Computed values

compound & space group & system & functional & remark & result \\
\hline
a-InGaZnO (In:Ga:Zn = 1:3:6) & - & Zn atom (bonded to 4 O; 3.53 Å from the defect) at an O vacancy holding one H (charge +1; as H on metal; the missing O was bonded to 2 Ga and 2 Zn; nearest metals Zn at 1.8 Å, Ga at 1.9 Å, Ga at 2.4 Å, Zn at 2.4 Å and Ga at 3.5 Å) & LAK on r²SCAN geometries & such values missed their lab check; a learned potential made the glass & quadrupole coupling C_Q of ⁶⁷Zn 15.1 MHz \\
amorphous InGaZnO4 of low density (5.53 g/cm³) & - & In atom (neighbours O at 2.09, 2.13, 2.16, 2.23, 2.26 and 2.51 Å; nearest metal Ga at 3.12 Å; 3.73 Å from the defect) at an O vacancy holding one H (charge 0; as H on metal; the missing O was bonded to 1 In, 1 Ga and 1 Zn; nearest metals Ga at 1.7 Å, Zn at 2.2 Å, In at 2.6 Å, Zn at 3.1 Å and Zn at 3.5 Å) & r2SCAN & a learned potential made the glass; this form is never the stable one in HSE06 & net s spin on the atom (in its PAW sphere) 0.002 electrons; net p spin on the atom (in its PAW sphere) 0.000 electrons; net d spin on the atom (in its PAW sphere) 0.000 electrons \\
W2C & P-31m & Ga on W's site, rich limits set by the pure elements or spontaneous vacancies, ignoring other compounds & PBEsol on r²SCAN geometries & not checked against measurements & solution energy (W-rich, Ga from bulk Ga) 1.67 eV; solution energy (C-rich, Ga from bulk Ga) 1.57 eV \\
hexagonal carborundum (SiC) & #186 & Cl_C at the Si core of the vacancy-type Frank partial, 4H polytype, b = 1/4[0001], u = ⟨11-20⟩, stacking-fault plane (0001), lowest-energy core model found, linear defect density 1 per 12.3 Å & HSE06 on r²SCAN geometries & the same calculation in r2SCAN missed its lab check in Si; an electronic state is unsure & binding energy to the dislocation (positive if they attract, Fermi level 0.59 eV above the valence band) 1.72 eV; binding energy to the dislocation (positive if they attract, Fermi level 2.27 eV above the valence band) 3.73 eV \\
scission of TiO* into Ti* and O* on a TiN(100) surface exposing both N and Ti & - & - & optB88-vdW//rev-vdW-DF2 & the same calculation in rev-vdW-DF2 missed its lab check & activation barrier from the adsorbed reactant 2.29 eV \\
orthorhombic MgO2Zn & #26 & point defect Re_Zn, chemically ordered alloy & r2SCAN & - & distance from the Re atom to its nearest neighbour, O (charge +4) 1.78 Å; displacement of the Re atom from the lattice site (charge +4) 0.27 Å; distance from the Re atom to its nearest neighbour, O (charge +3) 1.86 Å; displacement of the Re atom from the lattice site (charge +3) 0.29 Å; distance from the Re atom to its nearest neighbour, O (charge +2) 1.90 Å; displacement of the Re atom from the lattice site (charge +2) 0.35 Å \\
bare Cu(111) surface & - & band of the symmetric Cu-C stretch of C bonded to three Cu and O (mixed with the motion of the slab's own bonds; skeletal bend at Cu bonded to C and 9 Cu; one mode per cell) at the reacting site after the step Mo(CO)6 → Mo(CO)5* + CO*, simulation cell of 0.9 nm² & rev-vdW-DF2 & the product may have lower forms & mean length of the stretching bonds 2.027 Å \\
α-cristobalite SiO2(101) with a single-silanol density of 4.9 nm⁻² & - & loss peak (mostly the O-H stretch of weakly hydrogen-bonded OH bonded to Hf) in the infrared difference spectrum (after less before, reacting groups only, field normal to the surface, 20 cm-1 line width) of the step O-Hf(C5H5)(OH)2* + H2O → O-Hf(OH)3* + CpH (earlier: HfCp(NMe2)3 binds at O-H and loses NMe2 as HNMe2, then H2O replaces the grafted group's NMe2 with OH, releasing HNMe2 (twice)), simulation cell of 1.6 nm² & r²SCAN+rVV10 & such values missed their lab check in r2SCAN+rVV10; the product may have lower forms & harmonic wavenumber 3707 cm-1 \\
subsurface interstitial N under the Si-terminated TaSi2(10-12) surface & - & the most weakly bound atom of an adsorbed layer of 4.9 N atoms/nm² (5 per cell), with the others left on the surface, most stable site 2.15 to 4.3 Å deep & rev-vdW-DF2 & - & largest displacement of a host atom (in the cell, from all its N atoms together) 1.06 Å; strain energy of the host lattice (in the cell, from all its N atoms together) 3.71 eV \\
zinc-blende GeSi & - & point defect Mn_i, an ordered alloy, charge +2, spin 5/2, about Td symmetry, nucleus: Ge with 4 Si at 2.40 Å, 4.91 Å from the atom with the most spin, mean of 4 alike & DD-PBE0 on HSE06 geometries & - & net spin on the atom (in its Voronoi cell) 0.024 electrons \\
cubic MgSe8Zn7 & #216 & point defect Ag_Mg, chemically ordered alloy & r2SCAN & - & Bader charge of the Ag atom (defect charge -1) 0.28 e \\
reaction Al(EtCp)Cl* → AlCl* + (EtCp)* on Al-terminated NiAl(100) & - & - & r²SCAN+rVV10//rev-vdW-DF2 & the same calculation in rev-vdW-DF2 missed its lab check; an adsorbate's ring lies on the surface, and has nearly left its metal; the barrier may be far too high, as the path may not begin at the reactant's lowest pose; no saddle, as the path falls straight to the products & energy of the proposed path's top above the adsorbed reactant 0.56 eV \\
Al2O3(1-102) (α phase, clean surface) & - & ordered monolayer of the phosphonic acid C10H6F17O3P (R-PO(OH)2 → RPO3H* + H*, R = 1H,1H,2H,2H-perfluorodecyl, H* on a surface anion), molecules packed at 2.05 per nm², 1 to a cell & rev-vdW-DF2 & not checked against measurements & reaction energy per molecule (from the uncoated surface and the gas, negative if favourable) -4.60 eV; reaction energy per area (from the uncoated surface and the gas, negative if favourable) -9.4 eV/nm² \\
Si(111) slab with every first-layer Si terminated by a single CH3 & - & Cl atom (in ClF, which has no bond to the surface; bonded to F) of reacted ClF3 (split into ClF (with no bond to the surface), CH3F (with CH3 from the slab, with no bond to the surface) and F (on Si)), surface coverage 0.87 nm⁻² & HSE06 ΔSCF on r²SCAN+rVV10 geometries & other products may be lower; less sure, as electrons probably drifted into a level that the hole pulls down; a charge-transfer final state, so the main line may lie higher & core-level Cl 2p3/2 binding energy (from the vacuum level of the adsorbate-free surface, calibrated to one measured line) 204.15 eV \\
hafnium zirconate (HfZrO4) & #7 & C_O–La_Hf center, polar orthorhombic phase, Hf and Zr in alternate (001) planes, charge 0, spin 1/2, on the O site with 2 Hf and 2 Zr at a mean 2.19 Å, about C1 symmetry, nucleus: Hf with 6 O at 2.00 to 2.30 Å and 1 C at 2.17 Å, 2.17 Å from the atom with the most spin & HSE06 & this charge is never the stable one; the isotropic part lacks core polarization & principal ¹⁷⁷Hf hyperfine value (smallest in size) 0.90 MHz; principal ¹⁷⁷Hf hyperfine value (middle in size) 2.06 MHz; principal ¹⁷⁷Hf hyperfine value (largest in size) 7.64 MHz \\
elementary step RhF* → Rh* + F* on Rh(111) in the presence of 11.9 preadsorbed Zn* per nm² & - & A = 1.01 nm² & r²SCAN+rVV10//rev-vdW-DF2 & this method puts whole depositions too far uphill; the surface itself rearranges; the layer rearranges into a higher form than its reference, and a lower one may exist; the slab's lower magnetic state isn't used & reaction energy (each species adsorbed separately) 0.07 eV \\
a shorted capacitor of polar (Pca21) ZrO2 (001) between W(110) electrodes & - & 8 cation planes thick, bcc W strained to fit the film, abrupt single-domain model, polarization counted from cubic fluorite, with 1/2 N added for each outermost cation at its top interface, polarized toward the top interface & PBEsol on r²SCAN+rVV10 geometries & not checked against measurements; includes any change in the interface's reconstruction & energy change from the stoichiometric interface (relative to N2 at 0 K, uncorrected) -2.15 eV per N added \\
cubic Al8As7Sb & #216 & point defect Mn_Al, ordered-alloy host, Wyckoff position 16e, coordinated by 3 As and 1 Sb (mean bond length 2.49 Å), elemental reservoirs & r²SCAN with HSE06 band edges & not checked against measurements & formation energy with Fermi level in mid gap 1.02 eV; most stable charge with Fermi level in mid gap 0.00 e \\
Cl on O's site in amorphous In-Zn oxide (In:Zn = 2:1) & - & - & HISS & a learned potential made the glass; not checked against measurements; the sites that gave a value needn't be typical & standard deviation over sites of the reaction energy of filling the O vacancy (from ½Cl2, charge 0 when empty and +1 when filled, Fermi level at the conduction band minimum) 0.29 eV \\
five-coordinate site of CrF3(01-12) & - & reaction Cr* + 3 F* + 2 CH4(g) → Cr vacancy + CrF(CH3)2(g) + 2 HF(g) at a top Cr atom (originally bonded to 5 F), cell area 1.27 nm² & RPBE//r²SCAN+rVV10 & r2SCAN+rVV10 missed its lab check on which materials etch; includes a rearrangement of the surface; its electronic state is in doubt & overall reaction energy per atom removed 6.27 eV \\
silyl-transfer reaction In(CH3)3 + Si2Cl6 → In(SiCl3)(CH3)2 + SiCl3CH3 in the gas phase & - & - & ωB97M-V//ωB97X-D3(BJ) & - & Eckart tunneling factor at the highest transition state (100 °C) 1; Eckart tunneling factor at the highest transition state (200 °C) 1; Eckart tunneling factor at the highest transition state (300 °C) 1; Eckart tunneling factor at the highest transition state (400 °C) 1 \\
the reaction Cu(hfac)2* → Cu(hfac)* + hfac* on Al-terminated θ-CuAl2(001) precovered with 1.6 CH3CH(CH2)CH3 per nm² & - & 1.83 nm² cell, hfac: hexafluoroacetylacetonate & r²SCAN+rVV10//rev-vdW-DF2 & the same calculation in rev-vdW-DF2 missed its lab check on clean surfaces' barriers; the surface itself rearranges; an adsorbed state may be short-lived; it may split as it lands; the layer has a lower arrangement that the search missed; the saddle has no imaginary mode on a rigid slab & activation barrier from the adsorbed reactant 0.07 eV \\
amorphous Ga-Zn-O with Ga:Zn = 2:1 & - & O atom (bonded to 3 Ga and 1 Zn; to 3 Ga without the defect; 2.61 Å from the defect) at interstitial H (charge -1; as a hydroxyl; nearest metals Ga at 2.4 Å, Zn at 2.7 Å, Ga at 2.8 Å, Ga at 3.0 Å and Ga at 3.0 Å) & r2SCAN & not checked against measurements; a learned potential made the glass; metals trap two of the electrons; without the cell's charged background, about 0.2 eV higher per unit of positive charge; with the core hole its sign may differ & initial-state O 1s binding-energy shift (relative to its element's mean in the defect-free film) -0.24 eV; initial-state O 1s binding-energy shift (relative to the same atom without the defect) -0.02 eV \\
hexagonal lanthanum(III) oxide & #164 & Ge_La–O_i center, charge +2, spin 1/2, about C1 symmetry, nucleus: O with 4 La at 2.35 to 2.41 Å and 1 O at 2.57 Å, 2.57 Å from the atom with the most spin & HSE06 & - & principal ¹⁷O hyperfine value (smallest in size) -0.35 MHz; principal ¹⁷O hyperfine value (middle in size) -0.43 MHz; principal ¹⁷O hyperfine value (largest in size) -21.6 MHz; core-polarization part of the isotropic ¹⁷O hyperfine coupling 5.84 MHz \\